First-principles data

GFN1-xTB (tight binding) predicts that ordered Ge1.5Si1.5C2 [R3m] (at 4 gigapascals) (remark: doubtful: it relaxed to a cell whose proportions differ from the given one's by over 8%) has a mean atomic volume of 13.8 Å³ per atom. HISS gives CuFe2Se4 [C2/m] (remark: doubtful: it relaxed to a cell whose proportions differ from the given one's by over 8%) a magnetic moment of 0.71 μB/atom. PBEsol gives BaLa2CuS5 [I4/mcm] a density of states within about 0.4 eV of the Fermi energy of 0.522 states/eV per atom. MACE-MPA-0 (machine-learned potential) gives LaNiNb2O7F [P4/mmm] a C44 of 10.37 GPa and a Poisson's ratio (Hill) of 0.375. MACE-MPA-0 (machine-learned potential) predicts that Y2CuAgSe4 [Pm] (+1.2% biaxial strain in the (001) plane) has a mean atomic volume of 25.6 Å³ per atom. WC gives PdPtCu2O4 [P2/m] a theoretical band gap Eg of 0.00 eV. GW (G0W0 from r²SCAN) gives Sn3HfSSe7 [Cm] (-0.5% uniaxial strain along [010]) a theoretical band gap Eg of 0.61 eV. PBEsol gives Nb2VPt [P42/mmc] (no spin) a mean atomic volume of 15.9 Å³ per atom.